DFT results

Calculations on the gas-phase oxidative addition of HI to RuCl2(CO)2 to form RuHCl2I(CO)2 with r²SCAN-D4//ωB97X-D3(BJ) (remark: the same calculation in ωB97M-V missed its lab check on activation energies; one step's saddle wasn't found in DFT) yield a relative enthalpy ΔH of the singlet TS in step 1 of 2 at 298 K (separated reactants as zero) of 81.2 kJ mol⁻¹.
Calculations on interstitial H adjacent to a vacancy on the S sublattice (H_i–V_S) in zinc-blende ZnS [F-43m, no. 216] (charge -1, C2v symmetry, local vibrational mode: the 3rd highest of 3, a bend or wag of H across its bonds to Zn and Zn) with r²SCAN (remark: the cell may be too small) yield a fraction of the mode's kinetic energy localized on the defect's H atom of 0.95 and an angular deviation from ⟨110⟩ of the motion of the hydrogen atom in the defect of 1 degrees.
With r²SCAN, we obtain for beryllium and silicon co-doped GaN, hexagonal BN-like polymorph with planarity enforced, 25% and 25% of cation sites respectively (fully relaxed Ga24Be12Si12N48 supercell, one special quasi-random structure) (remark: not checked against measurements) an energy relative to the wurtzite phase of 484.4 meV per formula unit.
Calculations on V_Si near the Al2O3/4H-SiC(0001) interface (in 4H-SiC, 1.4 Å from C-face Al2O3/4H-SiC(000-1) interface 2, site coordinated by 4 C) with r²SCAN (remark: one site in one model; the defect moves or rebonds away from this site; includes a wider rearrangement of the stack; not converged with the cell's size; the same calculation in HSE06 missed its lab check) yield a U_eff (q = +1) of -0.31 eV.
With r²SCAN on HSE06 geometries, we obtain for a substitutional O dopant adjacent to a substitutional O dopant (O_C–O_C) in diamond (C) (charge -1, spin 1/2, about Cs symmetry, nucleus: O with 2 C at 1.37 Å, part of the defect, 2.61 Å from the atom with the most spin) (remark: in a test radical the isotropic part was over 25% off the all-electron value) an a_iso(¹⁷O) of 6.51 MHz and an anisotropic part b of the ¹⁷O hyperfine interaction (A∥ = a_iso + 2b) of -5.56 MHz.
With ωB97M-V//r²SCAN+rVV10, we obtain for the reaction Ga(OiPr)3* → Ga vacancy + Ga(OiPr)3(g) at a top Ga atom (originally bonded to 5 F) on fivefold site on the (01-12) surface of GaF3 (2.01 nm² surface cell) (remark: not checked against measurements; a state is an ion pair, not a neutral adsorbed molecule; a state may be metastable) a desorption energy (E_des) of the etch product of 4.89 eV.
With r²SCAN+rVV10, we obtain for Ru(EtCp)2 adsorbed on bare GaAs(110) (undissociated, 0.74 molecules/nm²) a net atoms-in-molecules (Bader) charge on the adsorbate of -0.01 e and a ΔE_vac on adsorption of -0.61 eV.
Calculations on non-polar orthorhombic (Pbcn) HfO2 with S on 1.56% of the anion sites (stress-free, Hf32O63S cell) with r²SCAN (remark: not checked against measurements) yield an energy relative to the polar orthorhombic Pca2_1 phase of 3.2 meV per formula unit.
With BEEF-vdW on rescaled rev-vdW-DF2 geometries, we obtain for O out-diffusion at the Pt(111) surface (least tightly bound of 2 adsorbed O per cell (4.2 per nm²), returning to its most stable surface site from its most stable site up to 2.15 Å below, with the others kept on the surface) (remark: not checked against measurements) an overall energy barrier without zero-point correction of 0.11 eV.
Calculations on the aqueous conversion of [Zr(C4H4O5)(OH)2(H2O)2] (distorted pentagonal bipyramidal, singlet, ligand bound by 1 alcohol OH and 2 carboxyl O, protonated at coordinated alcohol O) to [Zr(C4H4O5)(OH)2(H2O)] (octahedral, singlet, ligand bound by 1 alcohol OH and 2 carboxyl O, protonated at coordinated alcohol O) (balanced by liquid water; ligand, in any protonation state: L-malate) with LC-ωPBE-D3(BJ)/SMD//B3LYP-D4 with no outer waters (remark: not checked against measurements) yield a standard-state Gibbs free energy change (25 °C) of -5.2 kJ mol⁻¹.
Calculations on an ordered monolayer of the carboxylic acid C7H5F9O2 (R-COOH → RCOO* + H*, R = 1H,1H,2H,2H-perfluorohexyl, H* on a surface anion) on Al2O3(0001) (α phase, clean surface) (3.41 molecules/nm², 2 per cell) with rev-vdW-DF2 yield a tail gauche bond count of 0 per cell, an average number of bonds to the surface of 1.5 per molecule and an average O–Al bond length (molecule–surface) of 1.85 Å.
Calculations on an O atom (bonded to 3 In at 2.07 to 2.12 Å) in amorphous indium zinc oxide with an atomic In:Zn ratio of 5:1 (pristine, quenched model 7) with r²SCAN with semicore states (remark: such values missed their lab check; a learned potential made the glass) yield a nuclear quadrupole coupling constant C_Q of ¹⁷O of 5.80 MHz.